{"formula": "Cu2CdGeSeS3", "sg": "Cm, monoclinic", "xc": "an optimally tuned hybrid with spin-orbit coupling", "calculated band-gap energy [eV]": 1.54}
{"formula": "Ba3ZnO4", "sg": "Pnma, orthorhombic", "case": "face: (1 0 1)", "xc": "a search for surface states (r2SCAN)", "calculated total extent of surface states into the band gap [eV]": 1.10, "calculated in-gap extent of occupied surface states above the bulk VBM [eV]": 0.00, "calculated in-gap extent of unoccupied surface states below the bulk CBM [eV]": 1.10}
{"formula": "monoclinic iron(III) arsenate(1 1 -2) slab", "xc": "r2SCAN+U", "remark": "perhaps lowered by a distortion", "specific surface energy [J m⁻²]": 0.76}
{"formula": "In5As3S3", "sg": "Pmm2, orthorhombic", "xc": "G0W0 with the Wannier-Mott model (from r2SCAN)", "remark": "with the binding by the Wannier-Mott model", "calculated G0W0+BSE optical gap [eV]": 1.11, "lowest direct excitonic transition energy from G₀W₀ and the Bethe–Salpeter equation [eV]": 1.11}
{"formula": "B3 aluminium phosphide(1 1 0) slab", "xc": "DFT-r2SCAN", "ionization potential [eV]": 5.96}
{"formula": "BaMgO2", "sg": "Pnma", "xc": "DFT-r2SCAN", "magnetic moment per atom [Bohr magnetons per atom]": 0.00}
{"formula": "CaZnBi2", "sg": "I4/mmm, tetragonal", "xc": "DFT-r2SCAN", "average formation energy E_f for a vacancy set [eV]": 0.42}
{"formula": "Ga2SiTe", "sg": "I-42d, tetragonal", "case": "interstitial chlorine", "xc": "r2SCAN+rVV10", "relaxation volume of one Cl interstitial [Å^3]": 29.7, "M_tot(host cell + one Cl atom) − M_tot(host cell) [Bohr magnetons]": 0.00}
{"formula": "palladium monosilicide", "sg": "P213, cubic", "experiment": "PdSi (Pnma): formation enthalpy -57.8 kJ/mol", "xc": "DFT-r2SCAN", "heat of formation [eV per atom]": -0.29}
{"formula": "K2AsH", "sg": "Cmcm", "case": "(221) surface", "xc": "DFT-r2SCAN", "specific surface energy [J m⁻²]": 0.20}
{"formula": "CaPd4P2", "sg": "P42/mnm, tetragonal", "xc": "DFT-r2SCAN", "atomic volume [Å^3/atom]": 16.0}
{"formula": "Y3SiS2", "sg": "Immm", "xc": "DFT-r2SCAN", "atomic volume [Å^3/atom]": 22.6}
{"formula": "Ca2TaMoO6", "sg": "P21/m, monoclinic", "xc": "r2SCAN+U", "crystal density [g cm⁻³]": 6.14, "E_hull (compound itself excluded from the hull) [meV atom⁻¹]": -13}
{"formula": "ordered KMg0.5Zn0.5F3", "sg": "Fm-3m, cubic", "xc": "DFT-r2SCAN", "average surface energy of the equilibrium crystal shape [J m⁻²]": 0.61, "relative area of the most exposed facet family in the Wulff construction [%]": 77, "particle flatness (Wulff model)": 1, "Wulff shape elongation": 1, "formation energy E_f of 5 nm NPs [eV per atom]": -3.138}
{"formula": "C5H8O5N2", "sg": "P-1", "xc": "r2SCAN+rVV10", "heat of formation [eV per atom]": -0.69}
{"formula": "La2ZnPdO6", "sg": "R-3, rhombohedral", "xc": "DFT-HSE06", "atomic volume [Å^3/atom]": 12.3}
{"formula": "Li12Ag6In", "sg": "R-3, rhombohedral", "xc": "DFT-r2SCAN", "elastic shear modulus [GPa]": 14, "Young's modulus E [GPa]": 38}
{"formula": "B33 HfPt", "sg": "Cmcm", "xc": "RPA on RPBE's orbitals, for r2SCAN's lowest face", "surface formation energy calculated within the random-phase approximation (RPA) [J m⁻²]": 1.99}
{"formula": "SrMgAsF", "sg": "P4/nmm, tetragonal", "xc": "DFT-r2SCAN", "atomic volume [Å^3/atom]": 20.8}
{"formula": "YNiCu(1 3 0) slab", "sg": "Cmcm, orthorhombic", "case": "no spin", "xc": "DFT-r2SCAN", "specific surface energy [J m⁻²]": 1.27}
{"formula": "ScAsS", "sg": "Pnma", "xc": "DFT-r2SCAN", "heat of formation [eV per atom]": -1.52}
{"formula": "Cd2Sn2SbAs3", "sg": "C2", "case": "(100) surface", "xc": "r2SCAN+rVV10", "specific surface energy [J m⁻²]": 0.67}
{"formula": "TaGe32Si31", "sg": "P-43m", "xc": "DFT-r2SCAN", "crystal density [g cm⁻³]": 4.08, "E_hull (compound itself excluded from the hull) [meV atom⁻¹]": 85, "cohesive energy Ec [eV per atom]": 4.26}
{"formula": "ordered GeTe0.75S0.25(1 0 0) slab", "sg": "Pmn21, orthorhombic", "xc": "DFT-r2SCAN", "specific surface energy [J m⁻²]": 0.15}
{"formula": "Hf5Hg3(1 1 0) slab", "sg": "I4/mcm, tetragonal", "xc": "DFT-r2SCAN", "specific surface energy [J m⁻²]": 1.62}
{"formula": "L12 MnZn3(1 1 1) slab", "xc": "RPBE", "RPBE-calculated hydrogen adsorption energy ΔE_H* [eV]": 0.00, "ΔE_ads(OH) at the RPBE level [eV]": -0.08, "ΔE(*H) − ΔE(*OH) (GGA-RPBE) [eV]": 0.08}
{"formula": "La2RhSi", "sg": "Amm2, orthorhombic", "xc": "DFT-r2SCAN", "heat of formation [eV per atom]": -0.80}
{"formula": "Li2BeSiO4", "sg": "C2221", "case": "start: r²SCAN", "xc": "G0W0 from r2SCAN", "minimum direct G0W0 band gap (r2SCAN starting point) [eV]": 9.44, "energy difference between the lowest direct and fundamental quasiparticle gaps (G₀W₀, r²SCAN starting point) [eV]": 0.00}
{"formula": "infinite-layer SrCuO2", "sg": "P4/mmm", "experiment": "SrCuO2 (Cmcm): density 5.32 g/cm³ (single crystal, X-ray density)", "xc": "DFT-r2SCAN", "crystal density [g cm⁻³]": 5.78, "E_hull (compound itself excluded from the hull) [meV atom⁻¹]": 9, "cohesive energy Ec [eV per atom]": 4.77}
{"formula": "BeZnSi2As4(1 0 0) slab", "sg": "I-4, tetragonal", "xc": "r2SCAN+rVV10", "ionization potential [eV]": 5.27}
{"formula": "CdAu2GeTeSe3", "sg": "Cm, monoclinic", "xc": "r2SCAN+rVV10", "heat of formation [eV per atom]": -0.17}
{"formula": "ZrTaCu", "sg": "P4/nmm, tetragonal", "xc": "DFT-r2SCAN", "elastic shear modulus [GPa]": 53, "Young's modulus E [GPa]": 142}